Calculated properties

Si-terminated bare CoSi₂(111) surface (outermost trilayer Si-Co-Si), surface Co atom (bonded to 7 Si, and to Ti of the adsorbate; 0.7 Å below the adsorbate-free surface's top heavy atom) beside intact adsorbed Ti(OMe)4, adsorption density 0.91 nm⁻² by RPBE ΔSCF on r2SCAN+rVV10 geometries (remark: its lab check passed, but had no case like this) -> XPS chemical shift of Co 2p3/2 from the substrate component 0.28 eV
clean Co(0001) surface, surface Co atom (bonded to 9 Co, and to Zn of the adsorbate; level with the adsorbate-free surface's top heavy atom; one of 3 alike) beside reacted ZnMe2 (split into CH3Zn (on Co) and CH3 (on Co)), adsorption density 1.19 nm⁻² by PBEsol ΔSCF on r2SCAN+rVV10 geometries (remark: its lab check passed, but had no case like this; other products may be lower; about the mean of a spin-split line) -> XPS chemical shift of Co 2p3/2 from the substrate component -0.13 eV